Computed values

With DFT-r2SCAN, we obtain for BaCdSi in P6_3/mmc, no. 194 a net magnetic moment μ of 0.00 μB per atom.